First-principles data

Within r²SCAN, Ca2N2Se (#2) is found to have an elastic constant (C45) of -1.8 GPa, an elastic constant (C46) of -3.1 GPa and an elastic constant (C56) of 16.9 GPa.
Within r²SCAN, CaPd4Ge2 (P42/mnm) is found to have an interband ε2 (0.5 eV) of 62, an interband ε2 (0.75 eV) of 43, an interband ε2 (1 eV) of 38, an interband ε2 (1.25 eV) of 30, an interband ε2 (1.5 eV) of 28 and an interband ε2 (2 eV) of 15.
Ag6F8Ni (#148) was studied in r²SCAN+U, where its formation energy equals -1.39 eV/atom.
Ga2Mg6Pt (#189) was studied in r²SCAN, where its reflectance (450 nm) equals 70 %, its reflectance (550 nm) equals 76 %, its reflectance (633 nm) equals 78 % and its reflectance (650 nm) equals 78 %.
Within r²SCAN, Au4In2La (#139) is found to have a permittivity at 633 nm (ε1) of -11 and a permittivity at 633 nm (ε2) of 29.
Within r²SCAN, Au6MgPd2 (#136) is found to have a mean Bader charge (Mg) of 1.65 e, a mean Bader charge (Pd) of -0.15 e and a mean Bader charge (Au) of -0.22 e.
InOTiZr2 (#123) was studied in r²SCAN, where its interband ε2 (3 eV) equals 13 and its interband ε2 (5 eV) equals 6.7.
Within r²SCAN, Cr5Pt3 (Cmmm) is found to have a reflectance (450 nm) of 59 %, a reflectance (550 nm) of 54 %, a reflectance (633 nm) of 52 % and a reflectance (650 nm) of 53 %.
Within HSE06, CuF2·2H2O (#12) is found to have a calculated band gap of 5.28 eV.
HfPu2Rb2Se6 (#12) was studied in r²SCAN+rVV10, where its electron density of states mass equals 7.4 m_e, its effective density of conduction states at 300 K equals 5e+20 per cm³, its distance to the next conduction band of its spin equals 0.00 eV, its distance to the conduction bottom of the other spin equals 0.64 eV, its hole mass equals 0.67 m_e and its hole density of states mass equals 0.84 m_e.
Co2Sb3 (#167) was studied in r²SCAN, where its shear modulus equals 57.5 GPa, its Young's modulus equals 147 GPa, its Poisson ratio equals 0.28, its density equals 8.39 g/cm³, its hydrostatic bulk modulus equals 111 GPa and its universal anisotropy index equals 0.57.
Mn9Mo2Zr (#8) was studied in r²SCAN, where its site moments (Zr) equals -0.12 μB.
Within r²SCAN, FeGe3Ir4La2 (#115) is found to have a bulk modulus of 161 GPa.
Within r²SCAN, LaO3Pt (#11) is found to have a magnetic moment of 0.20 μB/atom.
AgIn3Sr4 (#123) was studied in r²SCAN, where its mean Bader charge (Sr) equals 1.28 e, its mean Bader charge (Ag) equals -1.27 e and its mean Bader charge (In) equals -1.28 e.
Within r²SCAN, F2KO2P (#62) is found to have an elastic constant (C44) of 4.8 GPa, an elastic constant (C55) of 9.2 GPa and an elastic constant (C66) of 14.4 GPa.
C3Hf2P3Ti4 (#15) was studied in r²SCAN, where its formation energy equals -1.14 eV/atom.
Within r²SCAN, BaCuSn2 (#65) is found to have a quadrupole coupling size (Cu) of 8.53 MHz and a highest NQR line (Cu) of 4.34 MHz.
C2H18N18 (#2) was studied in r²SCAN+rVV10, where its electron density of states mass equals 8.9 m_e, its effective density of conduction states at 300 K equals 6.7e+20 per cm³, its distance to the next conduction band equals 2.51 eV, its hole mass equals 13 m_e, its hole density of states mass equals 13 m_e and its effective density of valence states at 300 K equals 1.1e+21 per cm³.
Within r²SCAN, Au7Ba2Ge (#115) is found to have an electrons per atom (filled shells, Ba 5p) of 6.0, a band centre from the Fermi level (filled shells, Ba 5p) of -13.61 eV, an electrons per atom (filled shells, Au 5d) of 9.8, a band centre from the Fermi level (filled shells, Au 5d) of -4.19 eV, an electrons per atom (filled shells, Ge 4s) of 1.7 and a band centre from the Fermi level (filled shells, Ge 4s) of -8.23 eV.
Within r²SCAN, N2ThZn (#166) is found to have a calculated least direct gap with spin-orbit coupling of 2.22 eV.
Ga6InMg5 (#71) was studied in r²SCAN, where its absorption of a small sphere in water (400 to 700 nm) equals 6.2 μm²/μm³ and its absorption of a small sphere in water (700 to 1350 nm) equals 1.8 μm²/μm³.
Within r²SCAN+rVV10, GaPSe4 (#16) is found to have an electron mass (along b) of 1.1 m_e, an electron mass (along a) of 1.2 m_e and an electron mass (along c) of 2.7 m_e.
Within r²SCAN, Al2Ni4YZn (#166) is found to have a formation energy of -0.46 eV/atom.